Crystal; Symmetry; Theory; Result
PtAl; Pmmn; DFT-PBEsol; "N(E) within ~0.2 eV of EF 0.403 states/eV per atom; mean carrier speed at the Fermi energy 6.310 10⁵ m/s"
Sc2InN; R-3m; DFT (r2SCAN); "N(E) within ~0.2 eV of EF 0.496 states/eV per atom; mean carrier speed at the Fermi energy 4.738 10⁵ m/s; Drude ħω_p (rms average over x, y and z) 4.429 eV; bare in-plane plasma frequency ωp,ab 5.031 eV; intraband plasma energy for polarisation parallel to the c axis 2.868 eV; directionally averaged resistivity–mean free path product 13.25 10⁻¹⁶ Ω m²"